Within transition-state theory on ωB97M-V//r2SCAN+rVV10, tetrakis(dimethylamido)hafnium adsorbed on a full inhibitor layer of 1,3-dimethylimidazol-2-ylidene (bound by IMe + H* → C5H9N2*; 0.8 per nm²) on amorphous HfO₂ with 6.7 OH/nm² (surface cell area 1.19 nm²) (remark: not checked against measurements; crowded by its periodic images; one patch of a glass that a learned potential made; with estimated vibrations) is found to have a molecular desorption activation energy from the local Arrhenius slope at 250 °C of 2.20 eV, a lg(k_des/s⁻¹), molecular desorption, T = 150 °C of -1.5, a lg(k_des/s⁻¹), molecular desorption, T = 250 °C of 3.5 and a lg(k_des/s⁻¹), molecular desorption, T = 350 °C of 6.9.

(1,3-cyclohexadiene)(p-cymene)ruthenium adsorbed on clean (110) facet of W (surface cell area 1.13 nm²) was studied in transition-state theory on rev-vdW-DF2//r2SCAN+rVV10 (remark: this method missed its lab check on desorption; crowded by its periodic images; the adsorbed molecule has a nearly broken bond), where its molecular desorption activation energy from the local Arrhenius slope at 250 °C equals 4.22 eV, its lg(k_des/s⁻¹), molecular desorption, T = 150 °C equals -30.0, its lg(k_des/s⁻¹), molecular desorption, T = 250 °C equals -20.4, its lg(k_des/s⁻¹), molecular desorption, T = 350 °C equals -13.9 and its lg(k_des/s⁻¹), molecular desorption, T = 450 °C equals -9.2.

Within transition-state theory on rev-vdW-DF2//r2SCAN+rVV10, MoCl5 adsorbed on a full inhibitor layer of bis(dimethylamino)dimethylsilane (bound by SiMe2(NMe2)2 → SiC6H17N2* + ½ H2; 1.9 per nm²), less one molecule per cell, on clean (0001) facet of Ru (surface cell area 1.57 nm²) (remark: not checked against measurements; with estimated vibrations) is found to have a molecular desorption activation energy from the local Arrhenius slope at 400 °C of 5.28 eV, a lg(k_des/s⁻¹), molecular desorption, T = 250 °C of -32.2, a lg(k_des/s⁻¹), molecular desorption, T = 400 °C of -20.9 and a lg(k_des/s⁻¹), molecular desorption, T = 550 °C of -13.7.

Within transition-state theory on ωB97M-V//r2SCAN+rVV10, tricarbonyl(trimethylenemethane)ruthenium adsorbed on a full inhibitor layer of tris(dimethylamino)(methyl)silane (bound by SiMe(NMe2)3 + H* → SiC5H15N2* + C2H7N; 1.4 per nm²), less one molecule per cell, on amorphous SiO2 with 4.1 OH per nm² (1.45 nm² cell) (remark: not checked against measurements; one patch of a glass that a learned potential made; the slab has a lower form; with estimated vibrations) is found to have a molecular desorption activation energy from the local Arrhenius slope at 250 °C of 0.74 eV, a lg(k_des/s⁻¹), molecular desorption, T = 150 °C of 8.8, a lg(k_des/s⁻¹), molecular desorption, T = 250 °C of 10.5 and a lg(k_des/s⁻¹), molecular desorption, T = 350 °C of 11.6.

Within transition-state theory on HSE06-D3(BJ)//r2SCAN+rVV10, HfCl4 adsorbed on a full inhibitor layer of acetylacetone (enol) (bound by Hacac + OH* → C5H7O2* + H2O; 2.0 per nm²), less one molecule per cell, on amorphous TiO₂ with 4.1 OH/nm² (surface cell area 1.46 nm²) (remark: not checked against measurements; a better pose may have been missed; one patch of a glass that a learned potential made; with estimated vibrations) is found to have a molecular desorption activation energy from the local Arrhenius slope at 250 °C of 1.96 eV, a lg(k_des/s⁻¹), molecular desorption, T = 150 °C of -5.3, a lg(k_des/s⁻¹), molecular desorption, T = 250 °C of -0.8 and a lg(k_des/s⁻¹), molecular desorption, T = 350 °C of 2.2.

Within transition-state theory on optB88-vdW//r2SCAN+rVV10, MoCl5 adsorbed on a full inhibitor layer of butanethiol (bound by BuSH + OH* → C4H9S* + H2O; 5.7 per nm²) on wurtzite CoO(0001) with 5.7 bridging OH per nm² (a model of cobalt's native oxide) (1.40 nm² cell) (remark: not checked against measurements; this method nearly closes the oxide's gap; with estimated vibrations) is found to have a molecular desorption activation energy from the local Arrhenius slope at 400 °C of 0.76 eV, a lg(k_des/s⁻¹), molecular desorption, T = 250 °C of 9.2, a lg(k_des/s⁻¹), molecular desorption, T = 400 °C of 10.9 and a lg(k_des/s⁻¹), molecular desorption, T = 550 °C of 11.9.

Within transition-state theory on rev-vdW-DF2//r2SCAN+rVV10, bis(cyclopentadienyl)cobalt adsorbed on a full inhibitor layer of aniline (bound by aniline → C6H6N* + ½ H2; 2.0 per nm²), less one molecule per cell, on bare Co(0001) (1.47 nm² cell) (remark: not checked against measurements; with estimated vibrations) is found to have a molecular desorption activation energy from the local Arrhenius slope at 250 °C of 0.92 eV, a lg(k_des/s⁻¹), molecular desorption, T = 150 °C of 5.5, a lg(k_des/s⁻¹), molecular desorption, T = 250 °C of 7.6 and a lg(k_des/s⁻¹), molecular desorption, T = 350 °C of 9.0.

Tricarbonyl(cycloheptatriene)molybdenum adsorbed on a full inhibitor layer of (dimethylamino)trimethylsilane (bound by SiMe3(NMe2) + H* → SiC3H9* + C2H7N; 2.7 per nm²) on amorphous Al₂O₃ with 7.2 OH/nm² (surface cell area 1.11 nm²) was studied in transition-state theory on ωB97M-V//r2SCAN+rVV10 (remark: not checked against measurements; one patch of a glass that a learned potential made; the slab has a lower form; with estimated vibrations), where its molecular desorption activation energy from the local Arrhenius slope at 250 °C equals 0.78 eV, its lg(k_des/s⁻¹), molecular desorption, T = 150 °C equals 8.7, its lg(k_des/s⁻¹), molecular desorption, T = 250 °C equals 10.5 and its lg(k_des/s⁻¹), molecular desorption, T = 350 °C equals 11.6.

GeCl4 adsorbed on a-Si₃N₄ with an areal density of 4.3 per nm² for NH₂ and 4.3 per nm² for NH (surface cell area 1.16 nm²) was studied in transition-state theory on optB88-vdW//r2SCAN+rVV10 (remark: not checked against measurements; includes a surface proton's move; one patch of a glass that a learned potential made; the slab has a lower form), where its molecular desorption activation energy from the local Arrhenius slope at 250 °C equals 1.06 eV, its lg(k_des/s⁻¹), molecular desorption, T = 150 °C equals 4.3, its lg(k_des/s⁻¹), molecular desorption, T = 250 °C equals 6.8, its lg(k_des/s⁻¹), molecular desorption, T = 350 °C equals 8.4 and its lg(k_des/s⁻¹), molecular desorption, T = 450 °C equals 9.6.

Within transition-state theory on optB88-vdW//r2SCAN+rVV10, MoCl5 adsorbed on a full inhibitor layer of 1-hexyne (bound by BuCCH → C6H9* + ½ H2; 5.6 per nm²) on bare TiN(100) (1.78 nm² cell) (remark: not checked against measurements; it binds more strongly between the inhibitors; the adsorbed precursor is ionized, so this holds only at about one per cell; with estimated vibrations) is found to have a molecular desorption activation energy from the local Arrhenius slope at 400 °C of 1.06 eV, a lg(k_des/s⁻¹), molecular desorption, T = 250 °C of 6.6, a lg(k_des/s⁻¹), molecular desorption, T = 400 °C of 8.9 and a lg(k_des/s⁻¹), molecular desorption, T = 550 °C of 10.3.

Within transition-state theory on r2SCAN+rVV10, MoCl5 adsorbed on a full inhibitor layer of phenol (bound by phenol → C6H5O* + ½ H2; 2.6 per nm²), less one molecule per cell, on bare Mo(110) (1.54 nm² cell) (remark: not checked against measurements; with estimated vibrations) is found to have a molecular desorption activation energy from the local Arrhenius slope at 400 °C of 6.18 eV, a log10 of the attempt frequency for molecular desorption in s⁻¹ at 400 °C of 18.1, a lg(k_des/s⁻¹), molecular desorption, T = 250 °C of -41.5, a lg(k_des/s⁻¹), molecular desorption, T = 400 °C of -28.2 and a lg(k_des/s⁻¹), molecular desorption, T = 550 °C of -19.8.

Within transition-state theory on rev-vdW-DF2//r2SCAN+rVV10, tetrakis(tert-butoxo)hafnium adsorbed on hydroxylated m-ZrO₂(-111) slab carrying 4.5 bridging OH per nm² (surface cell area 1.33 nm²) (remark: not checked against measurements; includes a rearrangement of the surface) is found to have a molecular desorption activation energy from the local Arrhenius slope at 250 °C of 1.89 eV, a lg(k_des/s⁻¹), molecular desorption, T = 150 °C of 2.1, a lg(k_des/s⁻¹), molecular desorption, T = 250 °C of 6.4, a lg(k_des/s⁻¹), molecular desorption, T = 350 °C of 9.3 and a lg(k_des/s⁻¹), molecular desorption, T = 450 °C of 11.4.

Within transition-state theory on rev-vdW-DF2//r2SCAN+rVV10, SiH3(NSi2H6) adsorbed on bare Cu(111) (0.88 nm² cell) (remark: this method missed its lab check on desorption) is found to have a molecular desorption activation energy from the local Arrhenius slope at 250 °C of 0.64 eV, a lg(k_des/s⁻¹), molecular desorption, T = 150 °C of 11.5 and a lg(k_des/s⁻¹), molecular desorption, T = 250 °C of 13.0.

HfI4 adsorbed on AlN(0001), with NH2 on three in four of the top Al atoms and NH3 on the rest (1.00 nm² cell) was studied in transition-state theory on HSE06-D3(BJ)//r2SCAN+rVV10 (remark: not checked against measurements; the polar slab has an unscreened field), where its molecular desorption activation energy from the local Arrhenius slope at 250 °C equals 2.23 eV, its lg(k_des/s⁻¹), molecular desorption, T = 150 °C equals -7.2, its lg(k_des/s⁻¹), molecular desorption, T = 250 °C equals -2.1, its lg(k_des/s⁻¹), molecular desorption, T = 350 °C equals 1.3 and its lg(k_des/s⁻¹), molecular desorption, T = 450 °C equals 3.8.

Within transition-state theory on HSE06-D3(BJ)//r2SCAN+rVV10, H2 adsorbed on amorphous Ta₂O₅ surface of 4.7 OH/nm² carrying the O-MoF₅* product of the MoF₆ step O-H* + MoF₆ → O-MoF₅* + HF (surface cell area 1.27 nm²) (remark: not checked against measurements; one patch of a glass that a learned potential made; the precursor's own reaction is doubtful; the slab has a lower form) is found to have a molecular desorption activation energy from the local Arrhenius slope at 250 °C of 0.01 eV, a lg(k_des/s⁻¹), molecular desorption, T = 150 °C of 12.6, a lg(k_des/s⁻¹), molecular desorption, T = 250 °C of 12.7, a lg(k_des/s⁻¹), molecular desorption, T = 350 °C of 12.7 and a lg(k_des/s⁻¹), molecular desorption, T = 450 °C of 12.7.